r2SCAN+rVV10 gives tantalum(100) a d-band centre of top-layer Ta relative to the Fermi level of 0.92 eV.

r2SCAN+rVV10 gives W(110) with Ta in a quarter of its top layer (remark: the added element's arrangement is assumed) a d-band centre of top-layer Ta relative to the Fermi level of 0.87 eV and a d-band centre of top-layer W relative to the Fermi level of 0.09 eV.